DFT results

[r2SCAN+U] V0.5In1.5O3 in R-3c, random alloy: average volume per atom = 12.1 A^3/atom
[r2SCAN+rVV10] PtGe2Te2Se2 in C2/m, (001) surface, ending in Se over GeTe, from the bulk band edges: ionisation energy = 5.27 eV
[r2SCAN with HSE06 band edges] Sr2V2O7 in C2/m, interstitial H, in the growth that favours it most: defect formation energy of the +1 charge state for EF at the valence band edge = -2.10 eV, defect formation energy of the 0 charge state for EF at the valence band edge = 1.32 eV, defect formation energy of the -1 charge state for EF at the valence band edge = 6.01 eV
[DFT-r2SCAN] Y11Sn10 in I4/mmm, (001) surface, ending in half a plane of Y over Y4Sn8: work function φ = 2.98 eV
[r2SCAN with HSE06 band edges] TlKO₂ in R-3m, potassium-on-thallium antisite (remark: further charges may be stable): (-1/-2) double acceptor level above the valence band = 1.20 eV, (-1/-2) double acceptor level below the conduction band = 0.88 eV
[r2SCAN+rVV10 with HSE06 band edges] rock-salt lead(II) telluride in Fm-3m, tellurium-on-lead antisite, at the allowed chemical potentials that minimize its formation energy (remark: further charges may be stable): defect formation energy of the +2 charge state for EF at the valence band edge = 0.04 eV, defect formation energy of the +1 charge state for EF at the valence band edge = 0.56 eV, defect formation energy of the 0 charge state for EF at the valence band edge = 1.30 eV, defect formation energy of the -1 charge state for EF at the valence band edge = 1.99 eV, defect formation energy of the -2 charge state for EF at the valence band edge = 2.54 eV
[DFT-HSE06] AlAgGeO₄ in I-4, (110) surface, outermost layer O, subsurface AgAl, from the bulk band edges: ionisation energy = 8.15 eV
[r2SCAN+rVV10 with HSE06 band edges] Cd₃Se₂S in Cc, selenium interstitial: ZPL (e⁻ capture at q = +1) = 1.23 eV, Franck–Condon shift for electron capture at charge +1 = 0.31 eV, average phonon energy ⟨ħω⟩ for electron trapping at a defect of charge +1 = 22 meV, lower limit of the Huang-Rhys parameter for electron capture at q = +1 = 14.4, classical CC-diagram barrier to nonradiative electron trapping by a defect of charge +1 = 0.67 eV, peak emission energy Eem for electron capture at charge +1 (if radiative) = 0.92 eV
[r2SCAN+U] Zn₀.₅Co₀.₅PtF₆ in R-3, chemically disordered alloy: average volume per atom = 12.3 A^3/atom
[r2SCAN with HSE06 band edges] Bi₂PdRuHf₂ in I-42d: Fermi-level limit for hole doping measured upward from the top of the valence band = 0.44 eV, n-type pinning energy below the conduction band minimum = -0.26 eV
[DFT-r2SCAN] phenakite-type dilithium molybdate, (10-11) surface, outermost layer O, subsurface Li, Mo, O, Li (out of LiO) and 2 O, from the bulk band edges: E_vac − E_CBM = 3.52 eV
[DFT-r2SCAN] Zr5FeSb3 in P63/mcm, (0001) surface, ending in Zr (out of Zr2Fe) over Zr3Sb3, Zr2Fe and Zr3Sb3: work function φ = 3.24 eV
[r2SCAN+U] MoTaSr₂O₆ in I4/m, (110) surface, outermost layer O, subsurface TaMoO₂, from the bulk band edges: ionisation energy = 4.22 eV
[r2SCAN with HSE06 band edges] ordered Ge₀.₁₈₇₅Si₀.₈₁₂₅ in P1, aluminum at the germanium position, 1a (0.5, 0.82, 0.06), allowed μi giving the lowest defect ΔHf: defect formation energy of the 0 charge state for EF at the valence band edge = 1.09 eV, defect formation energy of the -1 charge state for EF at the valence band edge = 1.12 eV
[DFT-r2SCAN] hafnia in Pca2₁, lanthanum–yttrium defect pair (La_{Hf}–Y_{Hf}) (remark: the host may rearrange around La_Hf–Y_Hf(+2); the host may rearrange around La_Hf(+1); the host may rearrange around Y_Hf(+1)): binding energy Eb for La_{Hf}[+1] + Y_{Hf}[+1] ⇌ (La_{Hf}–Y_{Hf})[+2] (> 0 is attractive) = 0.17 eV
[DFT-r2SCAN] CaSn2O5 in P-1, (001) surface, ending in half a plane of Sn over O, from the bulk band edges: ionisation energy = 7.26 eV